DFT results

HSE06 ΔSCF on r2SCAN+rVV10 geometries gives a surface In atom (bonded to 2 P, and to F and Cl of the adsorbate; 0.7 Å below the adsorbate-free surface's top heavy atom) beside reacted ClF3 (split into Cl (on In and P), 2 × F (on In) and F (on P)) on InP(110) (clean surface) (coverage 0.68 per nm²) (remark: its lab check passed, but had no case like this; other products may be lower) a core-level In 3d5/2 binding-energy shift (relative to the substrate's own line) of 0.72 eV.
HSE06 ΔSCF on r2SCAN+rVV10 geometries predicts that an In atom (in C2H6In; bonded to 2 C, and to 2 O of the surface) of the adsorbed product of the step O-H* + InMe3 → O-InMe2* + CH4 on amorphous Al$_{2}$O$_{3}$ with 7.2 OH groups/nm² (coverage 0.90 per nm²) (remark: not checked against measurements; one small patch, and a learned potential made the glass; the surface is metastable, as it has a lower form; the product may have lower forms) has a core-level In 3d5/2 binding-energy shift (relative to In bonded to 3 C in gaseous InMe3) of -0.25 eV.